Computed values

The (100) surface of orthorhombic Ta2Si in Pnma (6.7 Å thick film) was studied in r²SCAN, where its surface formation energy equals 3.37 J m-2.
The (11-20) surface of SrCaAu2Ga2 in P-3m1 (9.1 Å film) was studied in PET-MAD-S 1.6 (machine-learned potential), where its surface formation energy equals 0.92 J m-2.
Within PET-OMat-S (machine-learned potential), the (100) surface of orthorhombic CaAg2Sn in Pmmn (12.2 Å thick film) is found to have a surface formation energy of 0.64 J m-2.
Within SOGGA, the (10-10) surface of trigonal Cu2SnBi in P-3m1 (11.0 Å thick film) (remark: doubtful: it includes the strain energy of another functional's geometry) is found to have a surface formation energy of 0.79 J m-2.
Within vdW-DF-cx, the (11-20) surface of hexagonal LiBaBi in P63/mmc (5.0 Å thick film) is found to have a surface formation energy of 0.71 J m-2.
Within PET-OMat-S (machine-learned potential), the (11-20) surface of hexagonal IrCo2Ni in P-6m2 (7.8 Å thick film) is found to have a surface formation energy of 2.48 J m-2.
Within HSE, the (110) surface of CsCl-type LaTl in Pm-3m (13.9 Å film) (remark: doubtful: it includes the strain energy of another functional's geometry) is found to have a surface formation energy of 0.80 J m-2.
The (11-20) surface of rhombohedral CaMgAu2 in R-3m (11.6 Å thick film) was studied in DFT-LDA (remark: doubtful: it includes the strain energy of another functional's geometry), where its surface formation energy equals 0.98 J m-2.
The (001) surface of tetragonal CaLaSe2 in I41/amd (17.8 Å thick film) was studied in GGA-PBEsol, where its surface formation energy equals 0.50 J m-2.
Within HSE, the (001) surface of Sc2IrO6 in P42/mnm (18.7 Å film) (remark: doubtful: it includes the strain energy of another functional's geometry) is found to have a surface formation energy of 1.67 J m-2.
Within r²SCAN, the (100) surface of GaAl2P2Sb in I-4m2 (6.0 Å film) is found to have a surface formation energy of 0.83 J m-2.
The (010) surface of monoclinic Pd4AuIn in C2/m (3.9 Å thick film) was studied in SevenNet-l3i5 (machine-learned potential), where its surface formation energy equals 1.35 J m-2.
Within SevenNet-0 (machine-learned potential), the (101) surface of tetragonal MgV2Rh3 in P4/mmm (10.9 Å thick film) is found to have a surface formation energy of 2.17 J m-2.
Within MS-PBEl, the (11-20) surface of trigonal RuRh2 in P-3m1 (4.0 Å thick film) (remark: doubtful: it includes the strain energy of another functional's geometry) is found to have a surface formation energy of 2.74 J m-2.
Within r²SCAN, the (100) surface of TiCo5 in Cmmm (5.2 Å film) (remark: doubtful) is found to have a surface formation energy of 2.51 J m-2.
Within GGA-PBEsol, the (100) surface of tetragonal NiCu3 in I4/mmm (8.9 Å thick film) is found to have a surface formation energy of 2.10 J m-2.